rhombohedral Y6IrO12 in R-3 by DFT-r2SCAN => net spin moment 0.00 Bohr magnetons per atom
tetragonal Bi16O25 in I-42m by r2SCAN+rVV10 => net spin moment 0.05 Bohr magnetons per atom
tetragonal CuZn2AlSe4 in I-42m by r2SCANh => net spin moment 0.00 Bohr magnetons per atom
B2 LiMg in Pm-3m by DFT-r2SCAN => net spin moment 0.00 Bohr magnetons per atom
tetragonal NbBO4 in I41/amd by DFT-r2SCAN => net spin moment 0.00 Bohr magnetons per atom
monoclinic NdGaTe2 in P21/m by r2SCAN+rVV10 (remark: 4f moments left out) => net spin moment 0.00 Bohr magnetons per atom
monoclinic Y3InTe2 in C2/m by r2SCAN+rVV10 => net spin moment 0.00 Bohr magnetons per atom
monoclinic ferric niobate (FeNbO4) in C2/m by DFT-r2SCAN => net spin moment 0.00 Bohr magnetons per atom
monoclinic La2MgSnO6 in P21/c by DFT-r2SCAN => net spin moment 0.00 Bohr magnetons per atom
Sc2SiSe in Cmcm by r2SCAN+rVV10 => net spin moment 0.00 Bohr magnetons per atom
tetragonal Y3Ni4B4C3 in I4/mmm by DFT-r2SCAN => net spin moment 0.00 Bohr magnetons per atom
hexagonal Nb4H3Se2S6 in P-6m2 by r2SCAN+rVV10 (remark: the magnetic order is undecided) => net spin moment 0.05 Bohr magnetons per atom